Computed values

amorphous In-Ga-Zn oxide (In:Ga:Zn = 3:2:1), In atom (bonded to 5 O at 2.07 to 2.17 Å), defect-free, quenched sample 2 | LAK on r2SCAN geometries (remark: such values missed their lab check, which had only other elements; a learned potential made the glass) | C_Q(¹¹⁵In): 193 MHz
single W adatom on W(110) with a 3:1 W:Ga mixed surface layer | transition-state theory on RPBE with r2SCAN+rVV10's prefactor (remark: not checked against measurements; the added element's arrangement is assumed) | jump rate per path along the easiest diffusion direction at 25 °C: 2.3e-16 s⁻¹ | jump rate per path along the easiest diffusion direction at 100 °C: 9.1e-11 s⁻¹ | jump rate per path along the easiest diffusion direction at 250 °C: 0.00022 s⁻¹ | jump rate per path along the easiest diffusion direction at 400 °C: 0.76 s⁻¹
gaseous Pt(acac)⁻, triplet, anion of: (acetylacetonato)platinum | ωB97X-D3(BJ) | zero point energy (ZPE): 3.037 eV
layer of Si adatoms on the (211) surface of Ir, 1.09 nm² cell | r2SCAN+rVV10//rev-vdW-DF2 | average formation energy per adsorbate at a coverage of 12.8 nm⁻², relative to gas-phase SiH4 and H2: -1.43 eV